Calculated properties

With PBE, we obtain for hexagonal LiI(10$\bar{1}$0) (film 15.8 angstroms in thickness) a surface energy of 0.1 J/m².

Calculations on a two-dimensional crystal of rhombohedral PbBr$_{2}$ [R$\bar{3}$m] (layer count 2) with rev-vdW-DF2 yield a mean distance to the nearest neighbour of 3.062 Å, a height between the outermost atoms of 9.778 Å and a mean spacing of the layers of 6.381 Å.

With r2SCAN, we obtain for a neutral Al-on-vanadium antisite defect in V$_{2}$AlC MAX phase [P6$_{3}$/mmc] (32 atoms per supercell) a mean outward shift of the defect site's first shell of neighbours of 0.031 Å and a largest shift of a host atom of 0.044 Å.

With PBE, we obtain for tetragonal Sc$_{2}$AlN$_{3}$(001) [I4/mmm] (film 19.6 angstroms in thickness) a surface energy of 0.9 J/m².

With HSE06@PBE, we obtain for the (11-20) surface of Cd2ZnTe3 [P3m1] (6.8 Å film) a calculated band gap of 2.2 eV.

With PBEsol, we obtain for monoclinic AuIn$_{4}$(100) [C2/m] (film 12.3 angstroms in thickness) a mean distance to the nearest neighbour of 2.894 Å, a distance between the film's outermost nuclei of 11.57 Å and a shortest distance between two atoms of 2.750 Å.

With PET-OMat-S (machine-learned potential), we obtain for a Ca substitutional on Sc (site 2 of 3) in tetragonal Sc$_{5}$GaN$_{6}$ [P4/mmm] (1 out of 20) a substitution energy of 3.1 eV.

With r2SCAN, we obtain for trigonal Ta$_{2}$NbC$_{3}$(10$\bar{1}$0) [P$\bar{3}$m1] (film 13.7 angstroms in thickness) a surface energy of 3.4 J/m².

Calculations on a (110) thin film of MgSiN$_{2}$ (thickness t ≈ 10 Å (ordered-cell indices), Hg substitution at the outermost Mg sites) with PBEsol yield an ionization energy of 5.7 eV.

Calculations on a neutral missing N atom (site 7 of 8) in monoclinic Ge$_{3}$Si$_{3}$N$_{8}$ [Pm] (relative to the pure elements, supercell of 28 atoms) with PBE+D3(BJ) (remark: doubtful: it includes the strain energy of another functional's geometry) yield a formation energy of 2.1 eV.

Calculations on monoclinic VMnSi$_{4}$(100) [C2/m] (film 11.3 angstroms in thickness) with PBEsol (remark: doubtful) yield a work function of 5.0 eV.

With rev-vdW-DF2, we obtain for orthorhombic SeS$_{3}$ [Cmc2$_{1}$] (remark: doubtful: the cell and its end members may not have kept one structure) an energy of mixing from Se and S in the Pbam structure of 19.85 meV/atom.